Computed values

1. H in place of one Ru atom 0.3 Å below the Ru(10-11) surface, H sits at the side of the vacancy, whose formation is included: r²SCAN+rVV10 on rescaled rev-vdW-DF2 geometries (remark: the same calculation in rev-vdW-DF2 missed its lab check on pure metals; metastable, as the impurity lies lower away from the site) substitution energy (H taken from gaseous ½ H2, Ru returned to solid Ru) 0.77 eV, segregation energy (from the like site 4.4 Å deep, negative if this site is favored) -1.82 eV
2. ε-TaN(10-11), N-terminated, with one top-plane N replaced by S: r²SCAN+rVV10 on rescaled rev-vdW-DF2 geometries (remark: the same calculation in rev-vdW-DF2 missed its lab check on pure metals) substitution energy (S taken from gaseous H2S minus H2, N returned to gaseous NH3 minus 3/2 H2) -1.10 eV, segregation energy (from the like site 4.8 Å deep, negative if this site is favored) -4.00 eV
3. IrAl(110) slab with one Pd atom substituted at the Al site 2.2 Å below its Al/Ir-terminated surface: RPBE on rescaled rev-vdW-DF2 geometries (remark: the same calculation in rev-vdW-DF2 missed its lab check on pure metals) substitution energy (Pd taken from solid Pd, Al returned to solid Al) 2.96 eV, segregation energy (from the like site 4.4 Å deep, negative if this site is favored) -0.08 eV
4. substitutional Rh at the Ti site 0.2 Å below the Si/Ti-terminated Ti5Si3(0001) surface: r²SCAN+rVV10 on rescaled rev-vdW-DF2 geometries (remark: the same calculation in rev-vdW-DF2 missed its lab check on pure metals; the slab may have a lower magnetic state) substitution energy (Rh taken from solid Rh, Ti returned to solid Ti) -0.53 eV, segregation energy (from the like site 5.1 Å deep, negative if this site is favored) -1.03 eV
5. Cu_Ti defect 2.2 Å below the Ti(0001) surface: r²SCAN+rVV10 on rescaled rev-vdW-DF2 geometries (remark: the same calculation in rev-vdW-DF2 missed its lab check on pure metals; magnetic, but relaxed without spin) substitution energy (Cu taken from solid Cu, Ti returned to solid Ti) 0.31 eV, segregation energy (from the like site 4.5 Å deep, negative if this site is favored) 0.15 eV
6. K_Ru in a-Ru72B28, mean over sites: RPBE on r²SCAN geometries (remark: not checked against measurements; a learned potential made the glass) substitution energy (against bulk K and bulk Ru) 4.86 eV
7. Si/Ti-terminated (131) surface of C54-type TiSi2 containing one S-on-Ti point defect 2.8 Å deep, axes a < b < c, S relaxes off the site: r²SCAN+rVV10 on rescaled rev-vdW-DF2 geometries (remark: the same calculation in rev-vdW-DF2 missed its lab check on pure metals; metastable, as a structure with a displaced host atom lies lower) substitution energy (S taken from gaseous H2S minus H2, Ti returned to solid Ti) 3.91 eV, segregation energy (from the like site 4.6 Å deep, negative if this site is favored) 0.11 eV
8. titanium replacing one molybdenum atom 4.6 Å below the tetragonal MoSi2(110) surface terminated by molybdenum and silicon: BEEF-vdW on rescaled rev-vdW-DF2 geometries (remark: the same calculation in rev-vdW-DF2 missed its lab check on pure metals) substitution energy (Ti taken from solid Ti, Mo returned to solid Mo) 0.36 eV
9. W_Zr in a-Cu50Zr50, mean over sites: DFT (r2SCAN) (remark: not checked against measurements; a learned potential made the glass; only 1 site gave a value) substitution energy (against bulk W and bulk Zr) 1.36 eV
10. Rh_Cu defect 3.6 Å below the Cu(100) surface: RPBE on rescaled rev-vdW-DF2 geometries (remark: the same calculation in rev-vdW-DF2 missed its lab check on pure metals) substitution energy (Rh taken from solid Rh, Cu returned to solid Cu) -0.04 eV, segregation energy (from the like site 5.4 Å deep, negative if this site is favored) 0.01 eV
11. Zr in place of one Si atom in the top plane of the Ni/Si-terminated NiSi(111) surface, axes b < a < c: BEEF-vdW on rescaled rev-vdW-DF2 geometries (remark: the same calculation in rev-vdW-DF2 missed its lab check on pure metals) substitution energy (Zr taken from solid Zr, Si returned to solid Si) -0.23 eV, segregation energy (from the like site 4.9 Å deep, negative if this site is favored) -0.76 eV
12. Sn in place of one Si atom in the top plane of the Si/Ti-terminated TiSi(210) surface, axes b < c < a: r²SCAN+rVV10 on rescaled rev-vdW-DF2 geometries (remark: the same calculation in rev-vdW-DF2 missed its lab check on pure metals; run without spin, though it may be magnetic) substitution energy (Sn taken from solid α-Sn, Si returned to solid Si) 0.22 eV, segregation energy (from the like site 5.0 Å deep, negative if this site is favored) -1.77 eV
13. Ru/Si-terminated CsCl-type RuSi(110) with one Ru atom replaced by Sc at a depth of 0.2 Å: BEEF-vdW on rescaled rev-vdW-DF2 geometries (remark: the same calculation in rev-vdW-DF2 missed its lab check on pure metals) substitution energy (Sc taken from solid Sc, Ru returned to solid Ru) -0.69 eV, segregation energy (from the like site 4.2 Å deep, negative if this site is favored) -2.05 eV
14. Ti in place of one Al atom 5.7 Å below the Al-terminated NiAl(100) surface: rev-vdW-DF2 (remark: this method missed its lab check on pure metals; the clean slab may be magnetic) substitution energy (Ti taken from solid Ti, Al returned to solid Al) 0.50 eV
15. single Rh_Al defect in the first atomic layer of CoAl(110) (Al/Co termination): r²SCAN+rVV10 on rescaled rev-vdW-DF2 geometries (remark: the same calculation in rev-vdW-DF2 missed its lab check on pure metals; the slab may have a lower magnetic state) substitution energy (Rh taken from solid Rh, Al returned to solid Al) 1.87 eV, segregation energy (from the like site 4.1 Å deep, negative if this site is favored) -0.70 eV
16. Sc in place of one Rh atom 4.5 Å below the stepped Rh(211) surface: BEEF-vdW on rescaled rev-vdW-DF2 geometries (remark: the same calculation in rev-vdW-DF2 missed its lab check on pure metals) substitution energy (Sc taken from solid Sc, Rh returned to solid Rh) -1.97 eV
17. CoSi2(110) slab with one Hf atom substituted at the Co site 1.9 Å below its Co/Si-terminated surface, Hf relaxes off the site: BEEF-vdW on rescaled rev-vdW-DF2 geometries (remark: the same calculation in rev-vdW-DF2 missed its lab check on pure metals; a host atom moved far off its site; metastable, as the impurity lies lower away from the site) substitution energy (Hf taken from solid Hf, Co returned to ferromagnetic solid Co) 1.16 eV, segregation energy (from the like site 3.8 Å deep, negative if this site is favored) -1.01 eV
18. isolated Ta impurity on an outermost-layer site of the (100) surface of ferromagnetic Ni: r²SCAN+rVV10 on rescaled rev-vdW-DF2 geometries (remark: the same calculation in rev-vdW-DF2 missed its lab check on pure metals) substitution energy (Ta taken from solid Ta, Ni returned to ferromagnetic solid Ni) -0.43 eV, segregation energy (from the like site 5.2 Å deep, negative if this site is favored) 0.15 eV
19. Rh in place of one Mo atom in the top plane of the Mo(111) surface: RPBE on rescaled rev-vdW-DF2 geometries (remark: the same calculation in rev-vdW-DF2 missed its lab check on pure metals) substitution energy (Rh taken from solid Rh, Mo returned to solid Mo) -0.67 eV, segregation energy (from the like site 5.2 Å deep, negative if this site is favored) -1.29 eV
20. one iridium atom incorporated on the niobium sublattice of NbSi2 at 3.3 Å below the silicon-terminated (10-12) face: BEEF-vdW on rescaled rev-vdW-DF2 geometries (remark: the same calculation in rev-vdW-DF2 missed its lab check on pure metals) substitution energy (Ir taken from solid Ir, Nb returned to solid Nb) 0.67 eV, segregation energy (from the like site 4.1 Å deep, negative if this site is favored) -0.32 eV
21. Ga_Ru in a-Ru70Ta30, mean over sites: PBEsol on r²SCAN geometries (remark: not checked against measurements; a learned potential made the glass) substitution energy (against bulk Ga and bulk Ru) -0.49 eV